Simulation summary

PdInGa2 (space group Cmcm) | r2SCAN | electron occupation of the 4d subshell per palladium atom 9.2 | occupied Pd 4d band centre relative to EF -4.01 eV | electron occupation of the 5s subshell per indium atom 1.1 | occupied In 5s band centre relative to EF -5.20 eV | electron occupation of the 5p subshell per indium atom 1.7 | occupied In 5p band centre relative to EF -4.37 eV
Y3Co4Ge13 (space group Pm-3n) | r2SCAN | electron occupation of the 4p subshell per germanium atom 2.6 | occupied Ge 4p band centre relative to EF -3.71 eV
Ti2Mn3Si (space group P6_3/mmc) | r2SCAN | average Bader volume of Ti 10.8 Å3 | average Bader volume of Mn 14.2 Å3 | average Bader volume of Si 16.9 Å3
SrMgZn2O4 (space group I-42m) | r2SCAN | shortest Mg–O distance 1.96 Å | shortest Zn–O distance 2.01 Å | shortest Sr–O distance 2.44 Å
Ta14NbSn (space group Cmmm) | r2SCAN | electron occupation of the 5p subshell per tin atom 3.0 | occupied Sn 5p band centre relative to EF -3.60 eV
Ca3Pd2In9 (space group Immm) | r2SCAN | average Bader volume of Ca 15.2 Å3 | average Bader volume of Pd 23.2 Å3 | average Bader volume of In 26.9 Å3
KTi(CO3)(PO4) (space group P21) | r2SCAN shifted to the HSE06 gap | zero-frequency electronic refractive index 1.71 | ε∞ 2.91 | 589 nm refractive index 1.74 | Δn(λ → ∞) 0.125 | birefringence Δn at 589 nm 0.133 | Abbe number Vd 28
NiMn2Se4 (space group C2/m) | r2SCAN | electric field gradient Vzz at Ni -0.88 ×10²¹ V/m² | electric field gradient asymmetry η at the nickel nucleus 0.49 | Ni quadrupolar coupling magnitude 3.45 MHz | highest-frequency Ni NQR line 1.79 MHz | electric field gradient Vzz at Mn -0.26 ×10²¹ V/m² | electric field gradient asymmetry η at the manganese nucleus 0.59